First-principles data

We ran PET-OMat-S (machine-learned potential) on the Zr_Ti defect in TiSb2 in I4/mcm (1 in every 8 substituted) and found that its substitution energy is -0.3 eV. When Ga substituting for Al in RuCuAl in F-43m (1 in 8) is calculated with AM05 (remark: doubtful: it includes the strain energy of another functional's geometry), the substitution energy is 0.3 eV. When Si substituting for In in corundum-type In2O3 in R-3c (1 in 12) is calculated with r²SCAN+rVV10, the substitution energy is -0.7 eV. When the Cd_Sc defect in a sheet of ScBiSb2Se6 (1 in every 4 substituted) is calculated with PBEsol, the substitution energy is 3.6 eV. When the Ga_Zn defect in ZnCr2S4 in I4_1/amd (1 in every 4 substituted) is calculated with SevenNet-0 (machine-learned potential), the substitution energy is 0.3 eV. When the Tl_Cd defect in ordered Cd0.5Zn0.5Te in P3m1 (1 in every 9 substituted) is calculated with PBEsol (remark: doubtful), the substitution energy is 1.2 eV. When Ga substituting for Sn (site 2 of 2) in HgZn2Sn3P6 in P-4m2 (1 in 6) is calculated with PBEsol (remark: doubtful: it includes the strain energy of another functional's geometry), the substitution energy is 0.0 eV. We ran SevenNet-0+D3(BJ) (machine-learned potential) on the Ga_Sn defect in ZrSnSe4 in P-3m1 (1 in every 4 substituted) and found that its substitution energy is 0.0 eV. When the Zr_Hf defect in scheelite-type HfGeO4 (1 in every 4 substituted) is calculated with PBE, the substitution energy is 0.1 eV. When K substituting for Rb in vacancy-ordered double perovskite Rb2TeBr6 in Fm-3m (1 in 8) is calculated with PET-MAD-S 1.6 (machine-learned potential), the substitution energy is 0.2 eV. We ran PET-OMat-S (machine-learned potential) on the B_C defect (next to 6 W) in W2MoC3 in P-6m2 (1 in every 12 substituted) and found that its substitution energy is 0.5 eV. We ran PBE+D3(BJ) on Al substituting for Ga (site 1 of 4) in Ga4Se3S in P3m1 (1 in 16) (remark: doubtful) and found that its substitution energy is -0.4 eV. We ran LAK on N substituting for C in NbC in I4/mmm (under +1.6% of biaxial strain in the (001) plane, 1 in 16) (remark: doubtful: it includes the strain energy of another functional's geometry) and found that its substitution energy is -1.2 eV. We ran PBE+D3(BJ) on C substituting for As (next to 3 Mg and 1 Sn) in MgSnAs2 in R3m (1 in 14) (remark: doubtful: it includes the strain energy of another functional's geometry) and found that its substitution energy is 2.5 eV. We ran PET-OMAD-S (machine-learned potential) on the Al_Ge defect in GeSi4C in P3m1 (1 in every 4 substituted) and found that its substitution energy is 0.3 eV. We ran PBE on the Pt_Co defect in SrCo2As2 in I4/mmm (1 in every 10 substituted) and found that its substitution energy is -0.1 eV. When the Sb_Sn defect in SnGe9Si2 in P3m1 (1 in every 4 substituted) is calculated with WC (remark: doubtful: it includes the strain energy of another functional's geometry), the substitution energy is 0.4 eV. We ran PBEsol on the P_O defect in t-ZrO2 (1 in every 16 substituted) and found that its substitution energy is 8.5 eV. We ran PBE+D3(BJ) on the In_Ga defect (next to 4 As) in Ga3Al2P3As2 in Cm (1 in every 9 substituted) (remark: doubtful: it includes the strain energy of another functional's geometry) and found that its substitution energy is 0.5 eV. We ran SCAN on Sc substituting for Mg in C15 MgZn2 in Fd-3m (1 in 8) (remark: doubtful: it includes the strain energy of another functional's geometry) and found that its substitution energy is -0.9 eV. We ran SevenNet-l3i5 (machine-learned potential) on the As_Te defect in NbMoSe2Te2 in P-6m2 (1 in every 8 substituted) (remark: doubtful: it includes the strain energy of another functional's geometry) and found that its substitution energy is 0.1 eV. When the Zr_Ti defect in TiVSi4 in C2 (1 in every 6 substituted) is calculated with PBEsol, the substitution energy is 0.1 eV. When Bi substituting for W in NbWSe4 in P-6m2 (1 in 4) is calculated with PBEsol (remark: doubtful: it includes the strain energy of another functional's geometry), the substitution energy is 4.0 eV. We ran r²SCAN on O substituting for N (site 3 of 4) in Ge3N4 in P31c (1 in 16) and found that its substitution energy is -0.1 eV.